Ca₃Mo₂O₇ in Cmc2₁, orthorhombic | HSE | magnetic moment 0.00 μ_B/atom
PdGa2 in Fm-3m | the relaxation of a second structure type (r2SCAN) | calculated Eg^KS(rutile phase) − Eg^KS(initial phase) 0.00 eV | ΔV/V_initial (initial phase → rutile phase) 16.3 %